First-principles data

compound  space group  functional  result
TiSn2VSe3S5  Pm  rev-vdW-DF2  magnetization M 0.1 μ_B/atom
Sc3Ti5N8 (scandium titanium nitride)  R-3m  PET-OMat-S (machine-learned potential)  volume per atom 10 A^3/atom